Computed values

CsRbIn2O2 [Cm, no. 8]
functional: PBEsol
CBM effective mass: 0.41 m0

TaNb2V2 [Cm, no. 8]
functional: r2SCAN
theoretical density: 9.597 g cm⁻³
average nearest-neighbour interatomic distance: 2.686 Å
length of lattice vector a: 10.08 Å
b: 3.187 Å
lattice constant c: 7.084 Å
interaxial angle β in the conventional cell: 134.6 deg

Li2CdSnBr6 [R3, no. 146]
functional: PBEsol
atomic volume: 26.7 Å³ per atom

K2Ca2IBr5 [P1, no. 1]
functional: HSE06
frequency of the highest optical mode at Γ in the computed cell: 208.3 cm-1
enthalpy of mixing ΔH_mix from the R-3 end members KCaBr3 and KCaI3: 3.411 meV per atom

LuSbI6 [C2]
functional: SevenNet-0+D3(BJ) (machine-learned potential)
shear modulus (VRH average): 5.90 GPa
Young's modulus (Voigt–Reuss–Hill average): 15.20 GPa
polycrystalline Poisson's ratio ν (Hill average): 0.287

CuAlTe2 [Pm, no. 6], under 1.5 GPa
functional: HSE06+D3
remark: doubtful
calculated band gap: 1.26 eV
lab value: CuAlTe2 (I-42d) at ambient pressure: band gap 2.06 eV (approximate)

AgTeO [P1, no. 1], -1% biaxial strain parallel to (001)
functional: PBEsol
maximum first-shell bond length around oxygen: 1.913 Å
strain along the (001) plane normal: 1.339 %

CsRbSrS2O8 [R3m]
functional: SevenNet-l3i5 (machine-learned potential)
atomic volume: 16.8 Å³ per atom